{"compound": "Ti4Pd4Au3", "space_group": "I4/mmm", "system": "(001) surface, 15.7 Å film", "method": "GAM", "remark": "doubtful: it includes the strain energy of another functional's geometry", "surface energy [J/m²]": 1.65}
{"compound": "HgZn2O3", "space_group": "Fdd2, #43", "method": "SevenNet-0 (machine-learned potential)", "bulk modulus K [GPa]": 113}
{"compound": "Ag5Al7", "space_group": "Pm, #6", "system": "platinum incorporated on the silver sublattice (site 4 of 5), substitution level 1/10", "method": "vdW-DF3-opt2", "N(E) within ~0.4 eV of E_F [states/eV per atom]": 0.318}
{"compound": "AgAuTe", "space_group": "C2/m", "system": "(001) surface, 16.7 Å film", "method": "PBEsol", "N(E) within ~0.2 eV of E_F [states/eV per atom]": 0.167}
{"compound": "Mg2CdO3", "space_group": "Cc, #9", "system": "(010) face, 10.1-Å-thick slab", "method": "r2SCAN", "ionization potential (IP) [eV]": 5.65}
{"compound": "TiNb4WC4", "space_group": "P-1, #2", "system": "hafnium incorporated on the titanium sublattice, substitution level 1/4", "method": "r2SCAN", "N(E) within ~0.4 eV of E_F [states/eV per atom]": 0.390}
{"compound": "CrTaC2", "space_group": "P4/mmm", "system": "(110) surface, 4.3 Å film", "method": "v2-sregTM", "remark": "doubtful", "spin polarization around the Fermi energy [%]": 30.81, "maximum site-projected spin moment [μ_B]": 1.666}
{"compound": "Ca5Al4", "space_group": "C2/m, #12", "method": "HISS", "N(E) within ~0.4 eV of E_F [states/eV per atom]": 0.510}
{"compound": "Mg3CdSn2O8", "space_group": "Pm, #6", "method": "r2SCAN", "Cd2SnO4–Mg2SnO4 mixing energy (Pbam endmembers as reference) [meV per atom]": 23.75}
{"compound": "BaSi4O9", "space_group": "P-6c2", "system": "Ge substituting for Si (6-fold site), 1 in 8", "method": "GAM", "computed largest E_g near the Fermi energy [eV]": 4.319, "computed HOMO-LUMO gap [eV]": 4.319}
{"compound": "α-zirconium monosilicide", "system": "(110) face, 6.6-Å-thick slab", "method": "r2SCAN", "⟨d_NN⟩ [Å]": 2.550, "extent of the slab's atomic coordinates along the surface normal [Å]": 6.393, "minimum nearest-neighbour distance [Å]": 2.364}
{"compound": "Hf3Zr2VN6", "space_group": "P4mm, #99", "system": "neutral nitrogen vacancy defect (site 4 of 6), 48-atom host supercell", "method": "r²SCAN+rVV10", "remark": "not the ground state", "N(E) within ~0.4 eV of E_F [states/eV per atom]": 0.344, "spin polarization around the Fermi energy [%]": 16.79, "maximum site-projected spin moment [μ_B]": 1.940}
{"compound": "LaCO3F", "space_group": "P-62m, #189", "method": "PBEsol", "remark": "doubtful", "electron band mass [mₑ]": 8.18}
{"compound": "BiF2Cl", "system": "thin (001)-oriented layer, ≈14-Å-thick layer with the outermost F substituted by Br, indices in the ordered crystal's lattice basis", "method": "r2SCAN", "ionization potential (IP) [eV]": 7.79}
{"compound": "Zr5Ni2", "space_group": "C2/c", "method": "PBEsol", "volume [A^3/atom]": 19.1}
{"compound": "Cs2K2HgSb2", "space_group": "R-3m, #166", "system": "(11-20) face, 9.1-Å-thick slab", "method": "LDA", "computed band gap [eV]": 0.43}